{"compound": "BaMo3Te3", "space_group": "P63/m", "system": "(0001) surface, 9.1 Å film", "method": "DFT-PBEsol", "work function φ [eV]": 3.47}
{"compound": "Ag2Pd3Sn", "space_group": "No. 12", "system": "(010) surface plane, 6.2 Å thick", "method": "DFT-r2SCAN", "work function φ [eV]": 4.48}
{"compound": "Ba4SbAsH2", "space_group": "No. 74", "method": "DFT-r2SCAN", "heat of formation [eV per atom]": -1.08}
{"compound": "VNbO4", "space_group": "No. 13", "system": "N_O center (next to 2 Nb and 1 V), 1 out of 16", "method": "DFT-PBEsol", "substitution energy E_sub [eV]": 3.00}
{"compound": "VCr3", "space_group": "P4/mmm", "system": "Mn substituting for V, 1 in 8", "method": "PET-OMat-S (machine-learned potential)", "substitution energy E_sub [eV]": 0.13}
{"compound": "Y2GeSb", "space_group": "No. 63", "system": "(001) surface plane, 4.1 Å thick", "method": "DFT (LDA)", "electron affinity (EA) [eV]": 3.49}
{"compound": "LaHS2", "space_group": "P21/m", "system": "(110) surface, 10.1 Å film", "method": "SevenNet-l3i5 (machine-learned potential)", "surface energy [J/m2]": 0.61}
{"compound": "Ca2Ga2O5", "space_group": "No. 46", "system": "Zn_Ga center (6-fold site), 1 out of 8", "method": "RS-DDH", "calculated largest energy gap near the Fermi level [eV]": 3.118, "calculated HOMO-LUMO energy gap ΔEHL [eV]": 1.227, "net μ_spin per cell [Bohr magnetons]": 1, "highest spin moment of any atom [Bohr magnetons]": 0.194}
{"compound": "Ta7Mo5", "space_group": "Cmmm", "method": "HISS", "D(E) averaged from about 0.4 eV below to about 0.4 eV above EF [states/eV per atom]": 0.665}
{"compound": "MoP", "space_group": "P3m1", "system": "Hf substituting for Mo, 1 in 18", "method": "rev-vdW-DF2", "remark": "doubtful: it includes the strain energy of another functional's geometry", "substitution energy E_sub [eV]": -0.83}
{"compound": "KYTe4", "space_group": "No. 125", "method": "DFT (LDA)", "atomic volume [Å³/atom]": 31.9}
{"compound": "Sc3CP", "space_group": "No. 63", "system": "N_C center, 1 out of 6", "method": "DFT-PBEsol", "substitution energy E_sub [eV]": -2.64}
{"compound": "Ti3Mo2Pt", "space_group": "P4/mmm", "system": "neutral H interstitial, 24-atom cell", "method": "DFT-PBEsol", "D(E) averaged from about 0.4 eV below to about 0.4 eV above EF [states/eV per atom]": 0.883}
{"compound": "Cu2HgSnSe2Te2", "space_group": "No. 42", "system": "neutral Se_Te center, 32-atom host supercell", "method": "DFT-r2SCAN", "mean outward NN displacement Δr around the defect [Å]": -0.126, "maximum atomic displacement in the host lattice [Å]": 0.153}
{"compound": "Sc3NiZn2", "space_group": "No. 123", "method": "DFT-PBEsol", "D(E) averaged from about 0.2 eV below to about 0.2 eV above EF [states/eV per atom]": 0.776}
{"compound": "CuGaGe", "space_group": "No. 216", "system": "(110) surface plane, 6.1 Å thick", "method": "DFT-r2SCAN", "D(E) averaged from about 0.2 eV below to about 0.2 eV above EF [states/eV per atom]": 0.496}
{"compound": "RbKAu2", "space_group": "No. 38", "method": "PET-MAD-S 1.6 (machine-learned potential)", "lowest q = 0 optical phonon frequency ν_opt (minus sign if imaginary) [1/cm]": 44.80}
{"compound": "Al2S2ClBr", "space_group": "No. 8", "system": "Se_S center (site 2 of 2), 1 out of 12", "method": "r2SCAN+rVV10", "substitution energy E_sub [eV]": 0.53}
{"compound": "AuSn2", "space_group": "No. 15", "system": "(001) surface plane, 10.7 Å thick", "method": "DFT-PBEsol", "remark": "doubtful", "surface energy [J/m2]": 0.64}
{"compound": "La5Co2Ge", "space_group": "No. 69", "method": "DFT-HSE06", "D(E) averaged from about 0.4 eV below to about 0.4 eV above EF [states/eV per atom]": 0.738}
{"compound": "PtAl4Si", "space_group": "No. 123", "system": "neutral Pt_Al center, 24-atom host supercell", "method": "r2SCAN+rVV10", "D(E) averaged from about 0.4 eV below to about 0.4 eV above EF [states/eV per atom]": 0.289}
{"compound": "La2Rh2Au", "space_group": "No. 65", "system": "neutral Au_Rh center, 25-atom host supercell", "method": "DFT-PBEsol", "D(E) averaged from about 0.4 eV below to about 0.4 eV above EF [states/eV per atom]": 0.630}
{"compound": "CdHgSe2", "space_group": "No. 8", "system": "(010) surface plane, 4.3 Å thick", "method": "DFT-PBEsol", "surface energy [J/m2]": 0.22}
{"compound": "Ti2CuAl", "space_group": "No. 11", "system": "(001) surface plane, 15.0 Å thick", "method": "DFT-PBEsol", "surface energy [J/m2]": 2.55}